{"compound": "Pt2Cu3Zn3", "space_group": "Pmmm", "system": "neutral Zn vacancy (site 1 of 3), 32-atom cell", "method": "DFT-PBEsol", "density of states within about 0.4 eV of the Fermi energy [states/eV per atom]": 0.270}
{"compound": "Hf₂CrMn₃", "space_group": "#166", "system": "neutral chromium monovacancy, 24-site supercell, all Δμ = 0 relative to the elemental phases", "method": "DFT-PBEsol", "formation enthalpy [eV]": 3.0}
{"compound": "Ti₄C₃Bi", "space_group": "#194", "system": "arsenic substitutional on bismuth, 25% As substitution", "method": "DFT-PBEsol", "density of states within about 0.4 eV of the Fermi energy [states/eV per atom]": 0.438}
{"compound": "TaNbSi", "system": "thin film exposing the (110) face, ~9 Å slab cut parallel to {112} of the tetragonal parent structure, with W occupying the outermost Ta sites", "method": "DFT-HSE06", "vacuum work function [eV]": 4.0}
{"compound": "Ba₅Ag", "space_group": "#123", "system": "(110) slab, film thickness 5.9 Å", "method": "DFT-HSE06", "remark": "doubtful: it includes the strain energy of another functional's geometry", "surface energy per unit area [J/m^2]": 0.3}
{"compound": "PdAu₂", "space_group": "#166", "system": "(112̄0) slab, film thickness 5.7 Å", "method": "DFT-HSE06", "vacuum work function [eV]": 5.1}
{"compound": "CaZn₂AlSi", "space_group": "#119", "system": "(100) slab, film thickness 4.0 Å", "method": "DFT-PBEsol", "remark": "doubtful", "density of states within about 0.2 eV of the Fermi energy [states/eV per atom]": 0.672}
{"compound": "HfCoSi", "space_group": "Pnma", "system": "(001) surface, 3.5 Å film", "method": "HISS", "density of states within about 0.2 eV of the Fermi energy [states/eV per atom]": 0.500}